Calculations on Mg₄ZnGa (space group P4/mmm) with GGA-PBEsol yield a calculated bandgap energy of 0.00 eV.